Simulation summary

Formula & Space group & Case & Theory & net spin magnetization summed over all C sites [electrons] & net spin magnetization summed over all Si sites [electrons] & net spin magnetization summed over all V sites [electrons] \\
\hline
4H-silicon carbide & P63mc & complex of a C antisite on the Si site and vanadium incorporated on the Si sublattice, 4H structure, defect charge -1, electron spin 1, pair of quasicubic Si lattice sites, roughly C1 symmetry & PBEsol on HSE06 geometries & 0.12 & 0.21 & 1.67 \\